Calculated properties

formula & method & remark & E$_{ads}$(½ H$_{2}$) at the deepest site [eV] & ΔE vs a pristine-sheet adatom (deepest site) [eV] \\
\hline
one H atom on free-standing graphene with a divacancy & HSE06-D3(BJ) on r2SCAN+rVV10 geometries & barely checked against measurements; bonds of the sheet break open & -0.40 & -1.89 \\